rhombohedral Nb7HfBaK7O24 in R3m, rhombohedral by r2SCAN (remark: without LO-TO splitting) => top zone-centre optical mode 890 1/cm
trigonal Ti12La2Ba9O36 in P3m1, trigonal by r2SCAN (remark: without LO-TO splitting) => top zone-centre optical mode 801 1/cm